DFT results

Compound	System	Method	Remark	Result
a-InGaZnO4 obtained at a quenching rate of 3 K ps⁻¹	In atom (neighbours O at 2.14, 2.18, 2.19, 2.41 and 2.43 Å; H at 1.78 Å; nearest metal Ga at 3.20 Å; 1.78 Å from the defect) at an O vacancy holding one H (charge -1; as H on metal; the missing O was bonded to 1 In, 1 Ga and 1 Zn; nearest metals Zn at 1.7 Å, In at 2.0 Å, Ga at 2.6 Å, Ga at 3.4 Å and Ga at 3.6 Å)	r²SCAN	not checked against measurements; a learned potential made the glass; metals trap two of the electrons, and in HSE06 such forms are almost never as stable as charge +1; without the cell's charged background, about 0.2 eV higher per unit of positive charge; with the core hole its sign may differ	ΔE_B(In 1s, initial state) with respect to the pristine-film In average 0.40 eV; initial-state ΔBE(In 1s) vs. the same atom without the defect 0.28 eV
(0001)-oriented β-Si3N4 with 6.0 NH2 and 6.0 NH surface species per nm²	band of the scissor of NH2 bonded to Si (one mode per cell) at the reacting site before the step N-H* + SiCl4 → N-SiCl3* + HCl, 1.5 nm² cell	GGA-PBEsol	such values missed their lab check in r2SCAN+rVV10	harmonic vibrational wavenumber ν̃ 1442 cm⁻¹